Simulation summary

r2SCAN run on Al4 Cu1 H3 O8 (R-3m) finished: clamped-ion dielectric permittivity ε(∞) = 3.56, lowest optical phonon frequency at Γ = 46 cm⁻¹, highest zone-centre vibrational frequency including the LO shift = 1982 cm⁻¹, average polar-mode frequency ⟨ω⟩ = 115 cm⁻¹